First-principles data

Calculations on the surface reaction MoO₂Cl₂_ads → MoOCl₂_ads + O_ads on Mo(110) with 5.3 × 10¹⁴ cm⁻² of preadsorbed H (1.12 nm² cell) with rev-vdW-DF2 (remark: this method missed its lab check on clean surfaces' barriers) yield a transition-state energy relative to the gas-phase reactant of -4.60 eV and a ΔΔE_TS (covered − clean, each vs. gas phase) of 0.10 eV.
With HSE06 on r2SCAN geometries, we obtain for an extra Ir atom in organosilicate glass (SiCOH) with two methyl groups to three Si (mean over cells' lowest sites) (remark: not checked against measurements; the glass is a bond-switching model) a double donor level (+2/+1) above Ev of 0.40 eV, a donor level (+1/0) above Ev of 3.33 eV and an acceptor level (0/-1) above Ev of 4.49 eV.
Calculations on the [HCl···Si(NH₂)(OSiH₃)₃]‡ transition state on the gas-phase pathway to NH₃ + SiCl(OSiH₃)₃ (singlet path; second reactant: a molecular model of an amino group on oxide; surface modeled: silicon oxynitride) with ωB97X-D3(BJ) yield a Si-Cl distance (forming bond) of 2.67 angstrom and a Mayer bond order of the incipient Si···Cl bond of 0.41.
With LAK + Boltzmann transport with a constant mean free path, we obtain for CuZrSi₂ (space group No. 129) (r2SCAN structure) (remark: the same calculation in r2SCAN missed its lab check) an apparent Hall density at T = 295 K based on the magnitude of the average RH of 1.25 ×10²² cm⁻³ and a carrier Hall mobility normalised to a mean free path of 1 nm at 295 K of 3.25 cm² V⁻¹ s⁻¹.
With DLPNO-CCSD(T)/CBS//B3LYP-D4 plus ωB97M-V/SMD solvation, we obtain for the aqueous cleavage of the Si-H bond of Si(SiH3)2(OH)-H (a cluster model of silicon) by water (3 further explicit waters, in pure water, associative path) (remark: this method missed its lab check; in ωB97M-V/SMD it lies below a neighboring minimum, so is no barrier from that side) a ΔG‡(TS1) relative to separated reactants (Si–O formation + 2 H transfers, 25 °C) of 103.7 kJ/mol.
With ωB97M-V//PBE0-D3(BJ), we obtain for the gas-phase reaction As(OMe)3 + H2O → As(OH)(OMe)2 + MeOH (remark: not checked against measurements) a 298 K reaction enthalpy of -0.8 kJ/mol, a reaction Gibbs free energy at 298 K and 1 bar of -5 kJ/mol, a reaction Gibbs free energy at 500 K and 1 bar of -9 kJ/mol and a reaction Gibbs free energy at 700 K and 1 bar of -13 kJ/mol.
With PBEsol on rescaled r2SCAN geometries, we obtain for a freestanding (111) thin film (t = 0.44 nm) of Ir (space group No. 225) (2 atomic layers, 300 K, current along [1-21]) (remark: not checked against measurements) a ballistic conductance per unit width of 12.2 G₀/nm, a ballistic conductance per unit cross-sectional area of 2.14 ×10¹⁵ S/m², an area-normalized ballistic conductance relative to bulk of 1.06 and a σ/σ_bulk (same constant τ) of 0.731.
With PBEsol, we obtain for Zn-Si co-doped wurtzite AlN with 8.33% Zn and 8.33% Si on the cation sites ((0001) film at -3% biaxial strain, one quasi-random Al40Zn4Si4N48 cell, single domain) (remark: not checked against measurements) an elastic stiffness coefficient c11 (Voigt notation) of 420 GPa, an elastic stiffness coefficient c12 (Voigt notation) of 177 GPa, an elastic stiffness coefficient c13 (Voigt notation) of 114 GPa, an elastic stiffness coefficient c33 (Voigt notation) of 435 GPa and an elastic stiffness coefficient c44 (Voigt notation) of 93 GPa.